First-principles data

A chlorine interstitial defect (Clᵢ) in rutile magnesium fluoride in #136 was studied in DD-RSH-CAM, where its Cl–F nearest-neighbour bond length for charge +1 equals 1.73 Å and its Cl–Mg nearest-neighbour bond length for charge -1 equals 2.32 Å.